Computed values

## aqueous oxidation of the Si-Si bond of SiF-Si across the dimer of a nine-atom cage cut from Si(100) and capped with H (a cluster model of silicon) by H2O2, with 3 extra water molecules treated explicitly, 1 mol L⁻¹ etchant, oxidation via a multistep mechanism
LC-ωPBE-D3(BJ)/SMD//B3LYP-D4 results
remark: this method missed its lab check; in ωB97M-V/SMD it lies below a neighboring minimum, so is no barrier from that side
relative Gibbs energy of TS1 (Si-O bond forming and H transfer, 25 °C, separated reactants taken as zero): 67.7 kJ mol⁻¹